First-principles data

We ran r²SCAN+U+rVV10 on Na4AgVCl8 (space group Cmmm, No. 65) and found that its field gradient Vzz (Na) is 0.25 ×10²¹ V/m², its field gradient's asymmetry (Na) is 0.37, its quadrupole coupling size (Na) is 0.622 MHz, its highest NQR line (Na) is 0.318 MHz, its field gradient Vzz (Ag) is 5.99 ×10²¹ V/m² and its field gradient's asymmetry (Ag) is 0.94.

When ordered Zr0.5Ti0.5As (space group P-6m2, No. 187) is calculated with r2SCAN, the field gradient Vzz (Zr) is -2.78 ×10²¹ V/m², the field gradient's asymmetry (Zr) is 0.00, the quadrupole coupling size (Zr) is 11.8 MHz, the highest NQR line (Zr) is 3.55 MHz, the field gradient Vzz (Ti) is -2.01 ×10²¹ V/m² and the field gradient's asymmetry (Ti) is 0.00.